Calculated properties

According to DFT-r2SCAN, Pt on Hf's site in amorphous Hf41Si11N48 (mean over sites) (remark: not checked against measurements; a learned potential made the glass; some hops differ from the host atom's; some hops don't start from their lowest state; sites were chosen for an easy hop of the host's atom) has an E_bind to an adjacent Hf vacancy (> 0 for attraction) of -0.84 eV.